We ran DFT (r2SCAN) on Br₅IrNa₂ in P4/mmm and found that its ρ is 4.196 g cm⁻³, its mean NN distance is 2.753 Å, its a-axis length is 7.120 Å, its cell length c is 4.979 Å and its mean distance d_avg of the 10 nearest atoms from the Na site is 3.544 Å.

We ran revM06 on NiAs-type barium oxide in P6₃/mmc and found that its strong-absorption edge at α = 10 × 10⁴ cm⁻¹ is 6.237 eV, its reflectivity at 589 nm is 9.699 %, its n(589 nm) is 1.905, its imaginary refractive index (589 nm) is 0.000, its n(193 nm) is 2.353 and its imaginary refractive index (193 nm) is 0.165. In experiments on BaO (Fm-3m), the refractive index is 1.98 (at 589.3 nm, 293 K).

We ran PBEsol+DMFT on NPbScTi in P3̄m1 and found that its computed band gap is 0.00 eV.

We ran hybrid DFT (HSE06) on PbTe₄Zn₂ in I4̄2m and found that its computed band gap is 0.00 eV.

When CuInLi₂ in F4̄3m is calculated with MACE-MPA-0 (machine-learned potential), the volume is 16.0 Å^3/atom.

When LaO₈RuSr₃Zn in Amm2 is calculated with DFT (PBEsol), the net magnetization is 0.21 Bohr magnetons per atom.

We ran DFT (r2SCAN) on ZrScTi2V2Ru2 in P-4m2 and found that its volume is 16.5 Å^3/atom.

We ran rev-vdW-DF2 on TiMo in Fd-3m (remark: doubtful) and found that its average band velocity magnitude at EF is 3.871 10⁵ m/s.